Simulation summary

[HISS] scandium sulfide (Sc4S3) (space group Cmmm), Te substituting for S (site 1 of 2), site fraction 1/12: near-Fermi-level density of states (DOS, window half-width ≈ 0.4 eV) = 0.424 states/eV per atom